The (0001) surface of trigonal B₆AsN₄ [P3] was studied in r2SCAN, where its surface energy equals 0.1 J/m2.

Within r2SCAN, the (0001) surface of NiPt [R-3m] is found to have a surface energy of 1.9 J/m2.

The (010) surface of triclinic Lu₇AgGe₄O₂₀ [P1] was studied in r2SCAN, where its surface energy equals 1.0 J/m2.

The (01-18) surface of Ni3Al2Si2 [R-3m] (no spin) was studied in r2SCAN, where its surface energy equals 1.4 J/m2.

Within r2SCAN, the (101̄0) surface of hexagonal lanthanum ruthenium boride LaRu₃B₂ [P6/mmm] is found to have a surface energy of 2.0 J/m2.

Within r2SCAN, the (311) surface of Sc2MnRh [Fm-3m] is found to have a surface energy of 1.4 J/m2.

The (001) surface of orthorhombic yttrium indium aluminum oxide YInAl₂O₆ [Pmn2₁] was studied in r2SCAN, where its surface energy equals 1.7 J/m2.

Within r²SCAN+rVV10, the (111) surface of monoclinic VO(AsO₄) [Cc] (remark: may be polar) is found to have a surface energy of 0.8 J/m2.

Within r²SCAN+rVV10, the (101) surface of BaY2Te4 [Pnma] is found to have a surface energy of 0.7 J/m2.

Within r2SCAN, the (11̄0) surface of triclinic La₅NSe₄ [P1̄] is found to have a surface energy of 0.7 J/m2.

Within r2SCAN, the (010) surface of Ta35WN18 [P1] is found to have a surface energy of 3.0 J/m2.

The (10-10) surface of W3Mo3Al2 [R32] was studied in r2SCAN, where its surface energy equals 3.1 J/m2.

The (101̄1) surface of rhombohedral GdCd₇Zn₈SbTe₇Se₈ [R3m] was studied in r²SCAN+rVV10 (remark: perhaps lowered by a distortion), where its surface energy equals 0.6 J/m2.

Within r2SCAN, the (130) surface of tetragonal Sc₅MgCu₄ intermetallic [P4/m] is found to have a surface energy of 1.5 J/m2.

The (100) surface of MnFe6Co4Al [P4/nmm] was studied in r2SCAN, where its surface energy equals 2.6 J/m2.

The (102) surface of Ca4MnSi3 [I4/mcm] was studied in r2SCAN, where its surface energy equals 0.8 J/m2.

The (102) surface of tetragonal ordered In₀.₂₅Al₀.₇₅Sb [I4̄2m] was studied in r²SCAN+rVV10, where its surface energy equals 0.7 J/m2.

The (010) surface of orthorhombic PbHgCd₄O₄(BO₃)₂ [Pnma] was studied in r2SCAN, where its surface energy equals 0.8 J/m2.

The (110) surface of tetragonal Ba₄ZnInNb₂O₁₂ [P4/mmm] was studied in r2SCAN, where its surface energy equals 1.0 J/m2.

The (310) surface of tetragonal hafnium zirconium nitride HfZr₄N₄ [I4/m] was studied in r2SCAN, where its surface energy equals 1.7 J/m2.

The (110) surface of orthorhombic Ba₂Ca₂LaFe₅O₁₃ [Ima2] was studied in r²SCAN+U, where its surface energy equals 1.2 J/m2.

The (0001) surface of rhombohedral HfGeSe₃ [R3̄] was studied in r²SCAN+rVV10, where its surface energy equals 0.2 J/m2.

Within r²SCAN+rVV10, the (110) surface of cubic RhBi₃ intermetallic [Im3̄] is found to have a surface energy of 0.9 J/m2.

The (010) surface of triclinic aluminum fluoride Al₆F₁₉ [P1] was studied in r2SCAN, where its surface energy equals 0.9 J/m2.

Within r2SCAN, the (101̄) surface of monoclinic Cs₄NaSnWO₃F₉ [Pm] is found to have a surface energy of 0.2 J/m2.

The (210) surface of orthorhombic MgAl₂GeP₄ [Pmn2₁] was studied in r2SCAN, where its surface energy equals 0.8 J/m2.

The (100) surface of triclinic Be₈Ge₈BiP₁₅ [P1] was studied in r2SCAN, where its surface energy equals 1.0 J/m2.

Within LDA, the (110) surface of orthorhombic lanthanum nickel silicide LaNiSi₂ [Cmcm] (non-spin-polarized) is found to have a surface energy of 1.6 J/m2.

The (211) surface of SnTe2 [Pa-3] was studied in r2SCAN, where its surface energy equals 0.1 J/m2.

The (011̄2) surface of trigonal Ba₂₄Rh(BO₃)₈P₇ [P3̄m1] was studied in r2SCAN, where its surface energy equals 0.7 J/m2.

Within r2SCAN, the (001) surface of orthorhombic Ti₄BeGe₅Sb₂ [Amm2] is found to have a surface energy of 0.8 J/m2.

The (202̄3) surface of hexagonal tantalum nitride Ta₅N₆ [P6₃/mcm] was studied in r2SCAN, where its surface energy equals 2.3 J/m2.